Calculated properties

[PBEsol ΔSCF on r²SCAN+rVV10 geometries] hydroxyl-covered monoclinic HfO2(-111) with OH densities of 2.3 nm⁻² (terminal) and 2.3 nm⁻² (bridging), surface Hf atom (bonded to 6 O, and to Cl of the adsorbate; 1.9 Å below the adsorbate-free surface's top heavy atom; one of 2 alike) beside intact adsorbed MoOCl4, coverage 0.76 per nm² (remark: its lab check passed, but had no case like this; partly dissociated, with a bond stretched by over 18%; a bond of the surface opens; less sure for a transition metal in a compound): Hf 4f7/2 CLS relative to the substrate component = -0.08 eV